First-principles data

ωB97M-V//r2SCAN+rVV10 run on GaN(0001) with 75 % F coverage relative to top-layer Ga, ligand transfer F* + SiHCl(CH3)2 → Cl* + SiHF(CH3)2, which hands Cl to a top Ga atom (originally bonded to 3 N and 3 F), 1.40 nm² supercell (remark: not checked against measurements; the polar slab has an unscreened field) finished: adsorption energy before reaction (negative if bound) = -1.37 eV, reaction energy (from the separated reactants to the adsorbed products, before desorption) = -1.94 eV, reaction energy (from the separated reactants to the separated products, in the surface's lowest form found) = -0.85 eV
hybrid DFT (HSE06) run on fluorine interstitial close to the amorphous HfO₂/amorphous In₃GaZn₂O₈ interface, within amorphous HfO₂, 0.6 Å off interface 2, attached to 1 Hf in charge state q = +1, to 2 Hf in charge state q = -1 (remark: one site in one model) finished: net spin moment (charge state +1) = 0.00 μB, length of the F atom's shortest bond, to Hf (charge state +1) = 1.991 Å, intrinsic atomic orbital (IAO) charge of the F atom (charge state +1) = -0.54 e
hybrid DFT (HSE06) run on m-hafnium oxide, W–vacancy complex (WHf–VHf), total magnetic moment 2 μB for q = +2 and 1 μB for q = +1 (remark: the same atoms are lower as another defect; the pair isn't bound at some charges; such values missed their lab check) finished: effective phonon energy (charge +2, along the +2/+1 configuration coordinate) = 27 meV, relaxation energy (charge +1, from the geometry of charge +2) = 1.65 eV, Huang Rhys factor (charge +1, from the geometry of charge +2) = 52, effective phonon energy (charge +1, along the +2/+1 configuration coordinate) = 28 meV, emission width at 0 K (electron capture at charge +2) = 0.59 eV
DFT (r2SCAN) run on a-In–Ga–Zn–O with cation ratio In:Ga:Zn = 2:1:2, O atom (of a hydroxyl; neighbours In at 2.10 Å (which has 5 O), In at 2.20 Å (6 O); H at 1.008 Å; 1.01 Å from the defect) at interstitial H (charge +1; as a hydroxyl; nearest metals Zn at 2.5 Å, In at 2.6 Å, In at 2.7 Å, Zn at 2.9 Å and In at 3.1 Å) (remark: such values missed their lab check; a learned potential made the glass) finished: quadrupole coupling C_Q of ¹⁷O = 6.54 MHz, field-gradient asymmetry η = 0.36
r2SCAN with HSE06 band edges run on zinc blende ZnS, substitutional Nb on the Zn site (NbZn) (remark: such peaks were too low in GaN) finished: emission peak if radiative (electron capture at charge +2) = 2.22 eV
r2SCAN+rVV10 run on zero-bias MIM junction of FE Hf₀.₅Zr₀.₅O₂(001) (Pca2_1) with W(110) on both sides, 8 cation planes thick, ordered alloy, bcc W strained to fit the film, abrupt single-domain model, polarization counted from cubic fluorite, with Zr in place of all the outermost cations at its top interface, polarized away from the top interface (remark: not checked against measurements) finished: shift of the top interface's electron barrier from the stoichiometric interface's = 0.04 eV
detailed balance with unit sticking on rev-vdW-DF2 run on CF₂O(ads) on Ir(100) (remark: this method missed its lab check on binding energies) finished: log10 of the desorption rate constant in s⁻¹ (200 °C) = 10.4, log10 of the desorption rate constant in s⁻¹ (300 °C) = 11.5, log10 of the desorption rate constant in s⁻¹ (400 °C) = 12.2
HSE06-D3(BJ)//r2SCAN+rVV10 run on AlN(0001), with three F for every four top Al atoms, etch step *AlF + *N + HF(g) + HF(g) → *AlF-F + *N-H + HF(g) (HF splitting its H-F bond over AlF and N, with a second HF as the proton's relay), at a site with one N that starts bonded to Al at 1.91, Al at 1.93, Al at 1.94 and Al at 1.95 Å, 1.00 nm² cell (remark: one edge is a state of the slab's back; the polar slab has an unscreened field) finished: computed gap of the thin slab with its surface states (before the step) = 3.95 eV, highest occupied level of the slab (before the step, relative to vacuum) = -9.03 eV, lowest unoccupied level of the slab (before the step, relative to vacuum) = -5.08 eV
HSE06-D3(BJ)//r2SCAN+rVV10 run on otherwise H-covered Si(001)-2×1, reaction Sb(CH3)3(g) → Sb(CH3)2* + CH3* (dissociative adsorption) at the two atoms of one dimer (bare Si and bare Si), 2.36 nm² cell (remark: r2SCAN+rVV10 missed its lab check on barriers) finished: activation barrier (from the adsorbed state) = 1.51 eV, transition-state energy (relative to the separated reactants) = -0.23 eV, reverse barrier = 3.03 eV
r2SCAN+rVV10//rev-vdW-DF2 run on dissociation of adsorbed AlH₂I into AlH₂* and I* on Al-terminated ZrAl₃(110) (D0₂₃ structure) (remark: the same calculation in rev-vdW-DF2 missed its lab check) finished: activation barrier from the adsorbed reactant = 0.19 eV, energy of the transition state relative to the gas-phase reactant = -2.36 eV
DFT (r2SCAN) run on a-InZnO (In:Zn = 1:5), O atom (bonded to 2 In and 2 Zn at 2.03 to 2.17 Å), quenched structure 4, no defects (remark: such values missed their lab check; a learned potential made the glass) finished: quadrupole coupling C_Q of ¹⁷O = 2.64 MHz, field-gradient asymmetry η = 0.69
DD-RSH-CAM run on monoclinic arsenic telluride, substitutional Pb on the As site (PbAs), 4i site, CN = 3 (Te), mean d = 2.67 Å (remark: not converged with the cell's size; spin-orbit coupling matters here, and is left out; a charge may not be stable; this method missed its lab check) finished: transition level above valence band (+1/-1) = 0.01 eV, transition level below conduction band (+1/-1) = 0.59 eV
DD-r2SCAN run on diamond-cubic Ge (Fd-3m), Bi on Ge's site next to C on Ge's site, in its lowest form at each charge finished: relaxation volume (charge +1, Fermi level at the valence band top) = -8.1 Å³, relaxation volume (charge +1, Fermi level at the conduction band bottom) = -0.4 Å³, slope of the formation energy with tensile biaxial strain in the (001) plane (charge +1, Fermi level at the valence band top) = 49 meV/%, slope of the formation energy with tensile strain under uniaxial stress along [110] (charge +1, Fermi level at the valence band top, minimum over orientations) = 16 meV/%, slope of the formation energy with tensile strain under uniaxial stress along [110] (charge +1, Fermi level at the valence band top, maximum over orientations) = 32 meV/%
hybrid DFT (HSE06) run on bixbyite indium oxide (Ia3̄), substitutional Pd on the In site (PdIn), In site, CN = 6 (O), d_avg = 2.18 Å, M = 0 μB (q = +1), 1 μB (q = 0) (remark: the host also self-traps holes; from an extrapolated curve; such barriers missed their lab check, and real ones can be far lower) finished: Marcus capture barrier (hole capture at charge 0) = 0.24 eV
DFT (r2SCAN) run on a-In–Ga–Zn–O with cation ratio In:Ga:Zn = 5:1:6, O atom (bonded to 3 In and 1 Zn at 2.08 to 2.30 Å), quenched structure 5, no defects (remark: such values missed their lab check; a learned potential made the glass) finished: quadrupole coupling C_Q of ¹⁷O = 4.28 MHz, field-gradient asymmetry η = 0.19
B3LYP-D4/C-PCM run on second transition state in the aqueous oxidation of the Si-Sb bond of SiF3-SbH2 (a cluster model of antimony-doped silicon) by HO2⁻, 3 further explicit waters, etchant at 1 mol/L, multistep oxidation; at this point: Sb-O forms, Si-Sb breaks, O-O breaks and H transfer finished: Si-Sb distance (bond to the leaving group) = 2.737 Å, magnitude of the imaginary frequency = 275 cm-1
rev-vdW-DF2 run on decomposition of adsorbed N(CH₃)₂ to adsorbed CH₃NCH₂ and adsorbed H on silicon-terminated TaSi₂(101̄2) with 11.8 preadsorbed silicon atoms per square nanometer, supercell area of 1.53 nm² (remark: this method missed its lab check on clean surfaces' barriers) finished: activation barrier from the adsorbed reactant = 1.37 eV, reverse activation barrier from the separately adsorbed products = 1.62 eV, energy of the transition state less that on the clean surface, both relative to the gas = 0.01 eV
HSE06 on r2SCAN geometries run on a-InGaO (In:Ga = 2:1), In atom (bonded to 5 O; 2.77 Å from the defect) at interstitial H (charge +1; as a hydroxyl; nearest metals Ga at 2.6 Å, In at 2.7 Å, In at 2.8 Å, In at 2.8 Å and Ga at 3.1 Å) (remark: such values missed their lab check, which had only other elements; a learned potential made the glass) finished: quadrupole coupling C_Q of ¹¹⁵In = 113 MHz
LDA on rescaled PBEsol geometries run on cubic Ni (nickel) (Fm3̄m), (112) slab, stepped surface with (111) terraces, unreconstructed (remark: not checked against measurements) finished: surface energy = 2.88 J/m2; vs experimental value: Ni (Fm-3m): mean surface energy 1.9 J/m² (at high temperature, weighted wire creep)
HSE06 on r2SCAN geometries run on amorphous In-Zn oxide (In:Zn = 1:3), O atom (bonded to 1 In and 3 Zn; 3.63 Å from the defect) at an O vacancy holding one H (charge -1; as H on metal; the missing O was bonded to 2 In and 1 Zn; nearest metals Zn at 1.9 Å, In at 2.1 Å, In at 2.2 Å, Zn at 2.6 Å and Zn at 2.9 Å) (remark: such values missed their lab check; a learned potential made the glass; it may ionize in a larger cell; metals trap two of the electrons, and in HSE06 such forms are almost never as stable as charge +1) finished: quadrupole coupling C_Q of ¹⁷O = 4.57 MHz
DFT (r2SCAN) run on 4H-SiC (P63mc), Sc on Si's site next to vanadium (V, which isn't a vacancy) on Si's site, in its lowest form at each charge (remark: not checked against measurements) finished: lowest principal value of the elastic dipole (positive if it expands the crystal) (charge -1, Fermi level at the valence band top) = 16.7 eV, middle principal value of the elastic dipole (positive if it expands the crystal) (charge -1, Fermi level at the valence band top) = 18.2 eV, highest principal value of the elastic dipole (positive if it expands the crystal) (charge -1, Fermi level at the valence band top) = 22.5 eV
r2SCAN on HSE06 geometries run on beta-gallium oxide (C2/m), Be–Ge complex (BeGa–GeGa), charge +1, spin 1/2, on the Ga site with 4 O at a mean 1.84 Å and the Ga site with 4 O at a mean 1.84 Å, about C1 symmetry, nucleus: Ga with 4 O at 1.84 to 1.87 Å, 3.35 Å from the atom with the most spin (remark: the isotropic part lacks core polarization; in a test radical the isotropic part was over 25% off the all-electron value) finished: isotropic ⁶⁹Ga hyperfine coupling a = -9.02 MHz, axial ⁶⁹Ga hyperfine coupling b (A∥ = a + 2b) = 0.37 MHz
rev-vdW-DF2 run on Rh(acac)3* ⟶ Rh(CH₃C(O)CHC(CH₂)O)(acac)2* + H* over Rh(211) at a precoverage of 5.6 NH nm⁻², 1.78 nm² cell, acac: acetylacetonate (remark: this method missed its lab check on clean surfaces' barriers) finished: activation barrier from the adsorbed reactant = 0.69 eV
ωB97X-D3(BJ) run on transition state of the gas-phase ligand metathesis of WO(CH₃)Cl₃ with Al(CH₃)₃ yielding WO(CH₃)₂Cl₂ and Al(CH₃)₂Cl, step 2 of 2 on the singlet surface finished: magnitude of the imaginary frequency = 68 cm-1, total Hirshfeld charge on the first reactant's atoms = -0.06 e
HSE06 on r2SCAN geometries run on a-GaZnO (Ga:Zn = 2:1), Ga atom (bonded to 4 O; to 5 O without the defect; 2.22 Å from the defect) at an O vacancy (charge 0; the missing O was bonded to 2 Ga and 2 Zn; nearest metals Zn at 2.1 Å, Ga at 2.2 Å, Ga at 2.2 Å, Zn at 2.3 Å and Ga at 3.5 Å) (remark: such values missed their lab check; a learned potential made the glass) finished: quadrupole coupling C_Q of ⁷¹Ga = -19.4 MHz
HISS run on oxygen vacancy (V_O) in the vicinity of the Si₄O₅N₂/Si(001) interface, 0.6 angstroms inside the silicon from interface 2 (remark: one site in one model; shallow levels aren't counted; a nearby site is lower; a lower state of another sort isn't counted) finished: stable charge across the gap of Si = 0.00 e
transition-state theory on r2SCAN+rVV10 run on lone Co adatom on the Ge-alloyed Cu(111) surface, with Ge in 25% of top-layer sites (remark: not checked against measurements; the added element's arrangement is assumed; only a scale, as the barrier is under 3 kT) finished: rate per path of hopping in the easiest direction (25 °C) = 1.9e+11 s⁻¹, rate per path of hopping in the easiest direction (100 °C) = 3e+11 s⁻¹, rate per path of hopping in the easiest direction (250 °C) = 5.3e+11 s⁻¹, rate per path of hopping in the easiest direction (400 °C) = 7.3e+11 s⁻¹
DFT (r2SCAN) run on a-In–Ga–Zn–O with cation ratio In:Ga:Zn = 4:1:1, Zn atom (bonded to 4 O at 1.89 to 2.06 Å), quenched structure 7, no defects (remark: such values missed their lab check; a learned potential made the glass) finished: quadrupole coupling C_Q of ⁶⁷Zn = 23.7 MHz, field-gradient asymmetry η = 0.23
RPBE//r2SCAN+rVV10 run on (0001) surface of β-Si₃N₄ covered with NH₂ (6.0 nm⁻²) and NH (6.0 nm⁻²), reaction N-H* + N-ZnEt* → (N)2Zn* + C2H6 (later ligand exchange; following N-H* + ZnEt2 → N-ZnEt* + C2H6; the grafted Zn is bonded to one N and one NH2 of the surface), cell area 1.50 nm² (remark: not checked against measurements; may be largely strain) finished: reaction energy (to the separated products) = 0.03 eV, reaction energy (to the adsorbed products, before desorption) = 0.18 eV, desorption energy of the gaseous product = -0.15 eV
a collision-limit estimate on PBE0-D3(BJ) run on the gas-phase reaction Ru(CO)4(SMe2) → Ru(CO)4 + Me2S (remark: not checked against measurements) finished: log10 of an upper bound on the high-pressure rate constant in s⁻¹ (200 °C) = 6.6
harmonic transition-state theory on optB88-vdW//rev-vdW-DF2 run on SiH₃Cl* → SiH₃* + Cl* on NiSi₂(111), Si-terminated, 1.7 PF₃ nm⁻² precoverage, supercell area of 1.15 nm² (remark: the same calculation in rev-vdW-DF2 missed its lab check on clean surfaces' barriers; an adsorbed state may be short-lived; only an estimate, as no saddle converged) finished: log10 of the backward rate constant in s⁻¹ (300 °C, per site at unit coverages) = -1.7
r2SCAN+rVV10 run on Al₂O₃(11̄02) (α phase, hydroxylated, terminal OH: 4.1 nm⁻², bridging OH: 4.1 nm⁻²), surface Al atom (bonded to 5 O, and to S of the adsorbate; 1.6 Å below the adsorbate-free surface's top heavy atom) beside intact adsorbed EtSH, at a coverage of 0.82/nm² (remark: at best metastable, as a reacted form is lower) finished: shortest bond length Al-O = 1.78 Å, longest bond length Al-O = 2.00 Å, bond length Al-S (to the adsorbate) = 2.44 Å